Computed values

r2SCAN meta-GGA run on Zn₃(HPO₄)(SeO₃)₂·H₂O [P-1] finished: mean electron mass = 3.00 electron masses
r2SCAN+rVV10 run on Rb₂CdSiTe₄ [I-42m] finished: mean electron mass = 0.38 electron masses
r2SCAN meta-GGA run on InNb2F11 [Ibam] finished: mean electron mass = 4.20 electron masses
r2SCAN meta-GGA run on LiAgMgCl4 [Imma] finished: mean electron mass = 0.41 electron masses
r2SCAN+rVV10 run on silver iodide AgI₂ [P-1] finished: mean electron mass = 0.37 electron masses
r2SCAN+rVV10 run on C22H15Cl2O6P [P1] finished: mean electron mass = 16.00 electron masses
r2SCAN+U run on cobalt vanadium oxide CoVO₄ [Cmcm] finished: mean electron mass = 2.20 electron masses
r2SCAN+U run on AgMnV2O7 [C2] finished: mean electron mass = 3.10 electron masses
r2SCAN+rVV10 run on C₇H₃N₄I [P2₁] finished: mean electron mass = 8.30 electron masses
r2SCAN+rVV10 run on C₈H₈O₄Zn [P-1] finished: mean electron mass = 1.70 electron masses
r2SCAN+rVV10 run on C₁₂H₁₄N₂O [P2₁] finished: mean electron mass = 4.10 electron masses
r2SCAN+rVV10 run on Fr₂AuSbCl₆ [Fm-3m] finished: mean electron mass = 0.28 electron masses